Calculated properties

- Ga2NP (Pm): DFT-PBEsol lattice constant a 6.079 Å, lattice constant b 3.503 Å, lattice constant c 11.59 Å, density 4.963 g/cm³, mean distance to the nearest neighbour 2.076 Å, β of the conventional cell 90.17 °
- Ag<sub>2</sub>LiCl<sub>2</sub>Br (P3m1, no. 156), -1.5% equibiaxial strain in (0001): DFT-PBEsol mean electron mass 0.29 m_e
- InScO<sub>3</sub> (P3m1, no. 156): PBE+D3(BJ) (remark: doubtful) static permittivity 20.7
- MgZnAsCl, two-dimensional structure, +0.5% in-plane biaxial strain: GLLB-SC theoretical band gap 1.79 eV
- CuBr<sub>2</sub> (cupric bromide), two-dimensional structure: PET-OMat-S (machine-learned potential) (remark: without LO-TO splitting) top optical phonon 158 cm-1
- ordered Hf<sub>0.5</sub>Zr<sub>0.5</sub>Cl<sub>4</sub> (P2, no. 3), +1% equibiaxial strain in (001): optB88-vdW theoretical smallest direct gap 3.427 eV
- Si<sub>3</sub>GeN<sub>4</sub>SeO (P1, no. 1): DFT-PBEsol theoretical smallest direct gap 3.588 eV
- RuCo<sub>2</sub>PtSi<sub>4</sub> (R-3m, no. 166): SevenNet-0 (machine-learned potential) (remark: doubtful: it relaxed to a cell whose proportions differ from the given one's by over 8%) elastic constant C44 37.38 GPa